{"compound": "AlN", "system": "S–Ge defect pair (S_N–Ge_Al), charge +1, spin 1/2, about Cs symmetry, nucleus: Al with 4 N at 1.89 to 1.90 Å, 3.33 Å from the atom with the most spin", "method": "HSE", "remark": "this charge is never the stable one; the isotropic part lacks core polarization", "aluminum-27 A-tensor principal value closest to zero [MHz]": 30.8, "principal ²⁷Al hyperfine coupling of second-largest magnitude [MHz]": 31.0, "largest-magnitude principal value of the ²⁷Al hyperfine tensor [MHz]": 38.4}